Simulation summary

Compound & Symmetry & Case & Method & Remark & Result \\
\hline
amorphous Ga2O3 & - & O atom (bonded to 3 Ga; 3.50 Å from the defect) at interstitial H (charge +1; as a hydroxyl; nearest metals Ga at 2.3 Å, Ga at 2.4 Å, Ga at 2.4 Å, Ga at 2.5 Å and Ga at 2.9 Å) & r2SCAN & such values missed their lab check; a learned potential made the glass & quadrupole coupling C_Q of ¹⁷O 6.28 MHz; field-gradient asymmetry η 0.27 \\
β-Ga2O3 (C2/m) with Y on 1.67% of the Ga sites (6.3×10²⁰ cm⁻³) & - & periodic array of neutral dopants, site beside 6 O, at the undoped r2SCAN lattice, no spin-orbit coupling & LAK on r2SCAN geometries & not checked against measurements & calculated band gap of the undoped host 3.245 eV; calculated gap between the doped cell's filled and empty bands (at the sampled k-points) 3.313 eV \\
a-In–Ga–Zn–O with cation ratio In:Ga:Zn = 1:1:4 & - & In atom (with a share of the trapped electrons; neighbours O at 2.08 and 2.13 Å; nearest metal Zn at 2.86 Å; 3.28 Å from the defect) at interstitial H (charge -1; as a hydroxyl; nearest metals Ga at 2.5 Å, Zn at 2.6 Å, Zn at 2.6 Å, Zn at 2.9 Å and Ga at 2.9 Å) & HSE06 on r2SCAN geometries & such values missed their lab check, which had only other elements; a learned potential made the glass; it may ionize in a larger cell; metals trap two of the electrons, and in HSE06 such forms are almost never as stable as charge +1 & quadrupole coupling C_Q of ¹¹⁵In 525 MHz; field-gradient asymmetry η 0.54 \\
GaAs & - & N substitutional on As adjacent to interstitial H (N_As–H_i), net spin 1 μB at charge 0 and 0 μB at charge -1, in a metastable form at charge 0 & DD-r2SCAN & one vibration describes it poorly; such barriers missed their lab check, and real ones can be far lower & classical capture barrier from the configuration-coordinate curves (electron capture at charge 0) 0.16 eV \\
near-interface Ga_Al in an a-Al2O3/a-InGaZnO4 stack & - & 0.4 Å into the amorphous Al2O3 from interface 2, at a site bonded to 4 O & HSE06 & one site in one model & net spin moment (charge state 0) 0.00 μB; length of the Ga atom's shortest bond, to O (charge state 0) 1.795 Å; intrinsic atomic orbital (IAO) charge of the Ga atom (charge state 0) 1.13 e \\
Zn4SeS3 & P-43m & Ta on Zn's site, an ordered alloy, with the pure elements as reservoirs & r2SCAN with HSE06 band edges & not checked against measurements & formation energy with Fermi level in mid gap 2.09 eV; most stable charge with Fermi level in mid gap 1 e \\
Sb at the Σ19 (116)[1-10] symmetric tilt grain boundary in bcc Mo & - & one solute atom per 0.61 nm² & PBEsol & the same calculation in r2SCAN missed its lab check & segregation energy from a substitutional site in bulk Mo (negative if bound) (most stable site) -1.19 eV \\
gas-phase reaction Hf(CH3O)(MeCp)2(CH3) + SiH(NH2)3 → HfH(CH3O)(MeCp)(CH3) + Si(NH2)3(cyclo[C(CH3)CHCHCHCH]) & - & second reactant: a molecular model of a hydride on nitride; surface modeled: silicon nitride & r2SCAN-D4//ωB97X-D3(BJ) & not checked against measurements; the saddle lies below the separated products; another of the model's groups binds in the highest saddle, which may lie too low & activation enthalpy at 298 K (from separated reactants, singlet path) 147.5 kJ/mol \\
gas-phase dissociation LaPhCl2 → LaPhCl + Cl & - & - & CCSD(T)//ωB97X-D3(BJ) & not checked against measurements & bond dissociation energy at 0 K 5.28 eV \\
gaseous AsH2(NH2) & - & name: aminoarsine & binary-encounter-Bethe (BEB) theory on G0W0 levels//ωB97X-D3(BJ) & not checked against measurements & total electron-impact ionization cross section at 100 eV 7.32 Å²; total electron-impact ionization cross section at 200 eV 5.58 Å²; total electron-impact ionization cross section at 500 eV 3.17 Å²; total electron-impact ionization cross section at 1000 eV 1.89 Å² \\
elementary step cyclo[C(C(CH)(CH3))CHCHC(CH3)(O)CHCH]* -> cyclo[C(C(CH)(CH3))CCHC(CH3)(O)CHCH]* + H* on the Ru(10-11) surface & - & - & rev-vdW-DF2 & - & C-H distance in the transition state (breaking bond) 1.54 Å; magnitude of the transition state's imaginary frequency (rigid slab) 894 cm-1; net Bader charge on the adsorbate in the transition state -1.36 e; zero-point correction to the forward barrier -0.12 eV \\
hydroxylated monoclinic HfO2(-111), with 2.3 terminal OH and 2.3 bridging OH per nm² & - & band of the bend of OH bonded to two Hf (mixed with the bend of CH bonded to two C and Hf; one mode per cell) at the reacting site after the step O-H* + HfCp2Cl2 → O-Hf(C5H5)2Cl* + HCl, 1.3 nm² cell & PBEsol & such values missed their lab check in r2SCAN+rVV10; the product may have lower forms & harmonic wavenumber 996 cm-1 \\